Calculated properties

Compound; System; Theory; Remark; Result
non-crystalline Ga-Zn oxide of metal composition Ga:Zn = 5:1; O atom (bonded to 2 Ga and 1 Zn at 1.86 to 2.02 Å), defect-free, quenched sample 5; r2SCAN with semicore states; "such values missed their lab check; a learned potential made the glass; the sign means little, as η is near 1"; quadrupole coupling C_Q of ¹⁷O -4.32 MHz
non-crystalline Ga-Zn oxide of metal composition Ga:Zn = 2:1; "O atom (bonded to 3 Ga; 2.63 Å from the defect) at an O vacancy with one H 3.6 Å away (charge -1; as H on metal; the missing O was bonded to 2 Ga and 1 Zn; the metals nearest to the vacant site are Ga at 1.5 Å, Ga at 1.6 Å, Zn at 2.1 Å, Ga at 3.2 Å and Ga at 3.2 Å)"; DFT (r2SCAN); "such values missed their lab check; a learned potential made the glass; metals trap two of the electrons; includes a lasting rearrangement of the glass"; "quadrupole coupling C_Q of ¹⁷O 4.85 MHz; field-gradient asymmetry η 0.59"
amorphous In-Ga-Zn-O (In:Ga:Zn = 1:4:1); O atom (bonded to 1 In and 2 Ga at 1.86 to 2.06 Å), defect-free, quenched sample 3; r2SCAN with semicore states; "such values missed their lab check; a learned potential made the glass"; quadrupole coupling C_Q of ¹⁷O 4.18 MHz
amorphous In-Ga oxide (In:Ga = 1:1); "O atom (bonded to 2 In and 1 Ga; 3.88 Å from the defect) at an O vacancy holding two H (charge +2; as one H on metal and a hydroxyl; the missing O was bonded to 2 In and 2 Ga; nearest metals Ga at 2.0 Å, In at 2.3 Å, Ga at 2.3 Å, In at 3.0 Å and In at 3.3 Å)"; HSE06 on r2SCAN geometries; "such values missed their lab check; a learned potential made the glass"; quadrupole coupling C_Q of ¹⁷O 4.87 MHz